DFT results

Formula & Space group & Case & Functional & Remark & Result \\
\hline
tetragonal ordered In0.75Al0.25Sb & P4/mmm & - & DFT-r2SCAN & - & lattice constant a 4.253 Å; lattice constant c 12.02 Å; density 6.555 g/cm³; mean distance to the nearest neighbour 2.925 Å \\
tetragonal Hg3S2Se & P-4m2 & - & MACE-MPA-0 (machine-learned potential) & - & volume 28 Å³ per atom \\
monoclinic Zn2LaAuTe4 & P2/m & under an applied pressure of 3 GPa & DFT-r2SCAN & doubtful: the cell's symmetry or starting geometry may have kept it from a lower structure & volume 26 Å³ per atom \\
orthorhombic ordered Mg0.5Hg0.5Te & Pmn21 & under uniaxial strain of +1.5% in the [010] direction & rSCAN & - & mean electron mass 0.10 electron masses \\
rhombohedral SrPtCl6 & R-3m & - & rVV10 & doubtful & hole mass (harmonic mean over directions) 1.584 m_e \\
monoclinic La4CoBi2 & P21/m & - & SevenNet-l3i5 (machine-learned potential) & doubtful: it relaxed to a cell whose proportions differ from the given one's by over 8%; without LO-TO splitting & top optical phonon 226 cm⁻¹ \\
monoclinic Pb3Zn4Te7 & Cm & - & DFT-HSE06 & - & energy of formation -0.4 eV per atom \\
orthorhombic MgSc3N & Cmmm & - & DFT-r2SCAN & - & density 3.075 g/cm³; mean distance to the nearest neighbour 2.404 Å; lattice constant a 6.489 Å; lattice constant b 12.88 Å; lattice constant c 4.476 Å; mean distance from the N site to its 6 nearest neighbours 2.242 Å \\
trigonal TlCaSbBr6 & P312 & - & PET-OMAD-S (machine-learned potential) & - & volume 36 Å³ per atom \\
Zr2FeGaC & P4/mmm & - & optB86b-vdW & not the ground state & density of states within about 0.2 eV of the Fermi level 0.627 states/eV per atom; spin polarisation near the Fermi level 5.91 %; largest spin moment on one atom 1.797 μB \\
Sr2ZnPBi & Cmc21 & at 4 GPa & DFT-r2SCAN & - & lattice constant a 4.361 Å; lattice constant b 15.88 Å; lattice constant c 7.756 Å; density 5.942 g/cm³; mean distance to the nearest neighbour 2.742 Å \\
CoCu6 & Fmmm & - & DFT-r2SCAN & - & density of states within about 0.2 eV of the Fermi level 0.397 states/eV per atom; spin polarisation near the Fermi level -25.73 %; largest spin moment on one atom 1.961 μB \\
orthorhombic Ca2PtCuAl4 & Amm2 & - & DFT-HSE06 & - & volume 20 Å³ per atom \\
C11b Cr2Al & I4/mmm & - & DFT (LDA) & - & computed band gap 0.0 eV \\
HfSn2S5Se & Cm & at 0.5 GPa & r²SCAN+rVV10 & - & volume 23 Å³ per atom \\
trigonal CV2 & P-3m1 & +2% (11-20) biaxial strain, out-of-plane dimension fixed & DFT-r2SCAN & - & mean Fermi velocity 2.279 10⁵ m/s; energy relative to the unstrained cell 14.74 meV/atom; mean in-plane stress, positive in tension 10.43 GPa \\
triclinic C18H14O2S2 & P-1 & under an applied pressure of 2 GPa & r²SCAN+D3(BJ) & - & hole mass (harmonic mean over directions) 1.344 m_e \\
monoclinic Cd2SnSe3S & Cc & - & DFT-HSE06 & - & energy of formation -0.5 eV per atom \\
orthorhombic Y4PtAl3 & Pmm2 & - & MACE-MPA-0 (machine-learned potential) & - & bulk modulus 58 GPa \\
rhombohedral MgAlInSiO6 & R3 & - & DFT-HSE06 & - & energy of formation -2.6 eV per atom \\
C2H6Cl5SeTa & Cmc21 & - & r²SCAN+D3(BJ) & - & energy of formation -0.8 eV per atom \\
rhombohedral ordered Na0.8Li0.2I & R-3m & (11-20) biaxial strain, ε = -2% & DFT-HSE06 & - & computed band gap 4.7 eV \\
tetragonal Pb4HgS3Se2 & I4/mmm & - & TASK & - & mean electron mass 0.21 electron masses \\
tetragonal Sr3ScPt4 & P4/mmm & - & DFT-PBEsol & - & energy of formation -0.8 eV per atom \\
SrSn2NiF8 & P2/m & - & DFT-HSE06 & doubtful & hole mass (harmonic mean over directions) 1.225 m_e \\
Zr3NbAl2C2 & P3m1 & -1% biaxial strain in the (0001) plane & DFT (LDA) & - & density of states within about 0.2 eV of the Fermi level 0.374 states/eV per atom \\
trigonal Mo2CrNbN4 & P-3m1 & - & DFT-HSE06 & - & lowest optical phonon at the zone centre (negative if imaginary) 137.0 cm⁻¹ \\
trigonal TiMnCrO6 & P312 & strained +1.2% in shear between [0001] and [1-100] & DFT-PBEsol & not the ground state & computed band gap 0.0 eV \\
MnSi & Pm-3m & - & SevenNet-l3i5 (machine-learned potential) & - & shear modulus (Hill average) 63.24 GPa; Young's modulus (Hill average) 168.0 GPa; elastic constant C11 207.5 GPa; elastic constant C12 140.7 GPa; elastic constant C44 96.79 GPa; Poisson's ratio (Hill average) 0.328 \\
tetragonal MnPd6In & P4/mmm & - & DFT-PBEsol & - & lattice constant a 3.918 Å; lattice constant c 7.780 Å; density 11.24 g/cm³; mean distance to the nearest neighbour 2.726 Å \\
monoclinic Sr3N2 & C2/m & under uniaxial strain of +1.5% in the [100] direction & DFT-r2SCAN & - & mean electron mass 0.26 electron masses \\
XeF2 & I4/mmm & +1.5% uniaxial strain along [001], other dimensions held & r²SCAN+rVV10 & - & hole mass (harmonic mean over directions) 1.931 m_e \\